First-principles data

MgCdO2 (Cm), Cd on Mg's site, site 2a at 0.26 0 0.76, in the growth that favours it most
functional: r²SCAN with HSE06 band edges
ΔHf (EF = E_VBM + Eg/2): -0.02 eV

ordered Hf₀.₅Zr₀.₅O₂ (P1̄), Gd on the Zr site (Gd_Zr), under the most favorable growth conditions for the defect
functional: r²SCAN with HSE06 band edges
ΔHf (EF = E_VBM + Eg/2): 0.16 eV

tetragonal Ba₄Sn₃O₁₀ (I4/mmm), Al on the Sn site (Al_Sn), Wyck. 2a, frac. coords. 0 0 0, most defect-favoring growth limit
functional: r²SCAN with HSE06 band edges
ΔHf (EF = E_VBM + Eg/2): 1.44 eV

KTP-type RbTiO(PO₄), Nb on the Ti site (Nb_Ti), Wyck. 4a, frac. coords. 0.13 0.5 0.57, most defect-favoring growth limit
functional: r²SCAN with HSE06 band edges
ΔHf (EF = E_VBM + Eg/2): -1.56 eV

orthorhombic Y₂W₃O₁₂ (Pbcn), antisite W on the Y sublattice (W_Y), under the most favorable growth conditions for the defect
functional: r²SCAN with HSE06 band edges
remark: further charges may be stable
ΔHf (EF = E_VBM + Eg/2): 1.58 eV

Ca2ZrO4 (Pbam), Nb on Zr's site, in the growth that favours it most
functional: r²SCAN with HSE06 band edges
ΔHf (EF = E_VBM + Eg/2): -0.80 eV

epsilon-Ag₂V₄O₁₁ (C2/m), vanadium self-interstitial, at the chemical potentials of the host's decomposition phases
functional: r²SCAN with HSE06 band edges
remark: further charges may be stable
ΔHf (EF = E_VBM + Eg/2): -0.95 eV

monoclinic AgZnPO₄ (P2₁), O self-interstitial (Oᵢ), at the chemical potentials of the host's decomposition phases
functional: r²SCAN with HSE06 band edges
ΔHf (EF = E_VBM + Eg/2): 2.49 eV

orthorhombic ZnInAlO₄ (Cmcm), Gd on the In site (Gd_In), under the most favorable growth conditions for the defect
functional: r²SCAN with HSE06 band edges
ΔHf (EF = E_VBM + Eg/2): 0.45 eV

orthorhombic MgGaF₅ (C222₁), Si on the Ga site (Si_Ga), under the most favorable growth conditions for the defect
functional: r²SCAN with HSE06 band edges
remark: further charges may be stable
ΔHf (EF = E_VBM + Eg/2): -0.59 eV

cubic BaSnO₃ (Pm3̄m), Cl on the O site (Cl_O), under the most favorable growth conditions for the defect
functional: r²SCAN with HSE06 band edges
remark: further charges may be stable
ΔHf (EF = E_VBM + Eg/2): 1.43 eV

Ba2SrTeO6 (R-3), La on Ba's site, in the growth that favours it most
functional: r²SCAN with HSE06 band edges
ΔHf (EF = E_VBM + Eg/2): 0.63 eV